According to r2SCAN+D4, the (010) surface of strontium zinc oxide (SrZnO<sub>2</sub>) (Pnma, orthorhombic) (film 5.0 angstroms in thickness) has an ionization potential (IP) of 4.1 eV. According to HSE06, a film with its surfaces parallel to the (100) planes of LaAgAsF (ca. 8 Å thick, in the ordered crystal's own setting) has an ionization potential (IP) of 3.9 eV. According to HSE06, Cs<sub>2</sub>MnBr<sub>6</sub> (111) (Fm-3m, cubic) (film 12.2 angstroms in thickness) has an ionization potential (IP) of 6.8 eV. At the BEEF-vdW level, SrAsH (110) (P2<sub>1</sub>/m, monoclinic) (film 12.6 angstroms in thickness) shows an ionization potential (IP) of 3.9 eV. According to PBEsol+SOC, an atomically thin sheet of V<sub>2</sub>MnBr<sub>6</sub> (C2/m, monoclinic) (1-layer-thick film) (remark: not the ground state) has an ionization potential (IP) of 4.6 eV. At the rev-vdW-DF2 level, an atomically thin sheet of ordered W<sub>0.5</sub>Mo<sub>0.5</sub>O<sub>3</sub> (Pm, monoclinic) (1-layer-thick film) (remark: doubtful) shows an ionization potential (IP) of 9.0 eV. According to r2SCAN, CdVO<sub>3</sub> (100) (Pnma, orthorhombic) (film 14.3 angstroms in thickness) has an ionization potential (IP) of 4.0 eV. According to HSE06, the (11-20) surface of Pb2CdSTe2 (P-3m1) (13.0 Å film) (remark: doubtful: the cells may differ in a second way, such as a distortion that only some of them made, so their differences needn't come from the stated change) has an ionization potential (IP) of 5.2 eV. At the r2SCAN+D3(BJ) level, a sheet of SrBiSe2F (P4/nmm) (2 layers) shows an ionization potential (IP) of 5.3 eV. At the WC level, an atomically thin sheet of ordered Ga<sub>0.5</sub>Al<sub>0.5</sub>Se (remark: doubtful) shows an ionization potential (IP) of 5.5 eV. At the PBEsol level, the (11-20) surface of cadmium cyanamide (CdCN<sub>2</sub>) (R-3m, rhombohedral) (film 5.3 angstroms in thickness) shows an ionization potential (IP) of 5.0 eV. According to PBEsol, Ba<sub>2</sub>TbNbO<sub>6</sub> (100) (I4/m, tetragonal) (film 8.9 angstroms in thickness) has an ionization potential (IP) of 3.1 eV. At the r2SCAN level, InGa<sub>2</sub>BAs<sub>4</sub> (11-20) (R3m, rhombohedral) (film 5.9 angstroms in thickness) shows an ionization potential (IP) of 4.8 eV. According to HSE06, ordered Mg<sub>0.5</sub>Cd<sub>0.5</sub>S<sub>0.25</sub>Te<sub>0.75</sub> (010) (Cm, monoclinic) (film 6.7 angstroms in thickness) has an ionization potential (IP) of 6.1 eV. At the WC level, the (001) surface of dibarium silicide (Ba<sub>2</sub>Si) (Pnma, orthorhombic) (film 10.0 angstroms in thickness) shows an ionization potential (IP) of 2.0 eV. At the PBEsol level, the (001) surface of mercury sulfide (HgS) (P4<sub>2</sub>/mnm, tetragonal) (film 12.5 angstroms in thickness) shows an ionization potential (IP) of 5.7 eV. Experimentally, HgS (phase not stated) has an ionisation energy of 5.9 eV (photoelectric threshold).